First-principles data

α-Ga2O3 (R-3c) with Ce on 3.12% of the Ga sites (1.3×10²¹ cm⁻³), periodic array of neutral dopants, at the undoped r2SCAN lattice, no spin-orbit coupling by TASK on r2SCAN geometries (remark: not checked against measurements; dopant states pin the Fermi level, so the carrier count is an estimate) → Fermi level position above the CBM 0.332 eV
elementary step H2O2_ad → 2 OH_ad on Mo(110) with an O precoverage of 10.7 × 10¹⁴ atoms/cm², 1.12 nm² cell by RPBE//rev-vdW-DF2 (remark: the layer has a lower arrangement that the search missed; no saddle, as the path falls straight to the products) → energy of the highest point on the proposed reaction path with respect to the isolated adsorbed products 4.80 eV
Si2Cl6(ads) → SiCl2SiCl3(ads) + Cl(ads) on Mo3Si(110) (Si termination, Br precoverage 5.9 nm⁻²), 1.35 nm² cell by harmonic transition-state theory on rev-vdW-DF2 (remark: this method missed its lab check on clean surfaces' barriers; DFT didn't follow the whole path; may be too fast, as any rise to the separated fragments isn't counted) → log10 of the forward rate coefficient in s⁻¹ at 200 °C -1.0, log10 of the forward rate coefficient in s⁻¹ at 300 °C 1.2, log10 of the forward rate coefficient in s⁻¹ at 400 °C 2.9, log10 of the reactive sticking coefficient at 300 °C, neglecting site blocking by the layer -12.8
the reaction RhCp(CO)2* → Rh(cyclo[CCHCHCHCH])(CO)2* + H* on Rh(111) precovered with 7.6 CO per nm², 1.57 nm² cell by rev-vdW-DF2 (remark: this method missed its lab check on clean surfaces' barriers) → activation barrier relative to the adsorbed reactant 1.25 eV, ETS relative to the gas-phase reactant -1.55 eV, difference in gas-referenced transition-state energy between the covered and clean surfaces (covered − clean) 1.09 eV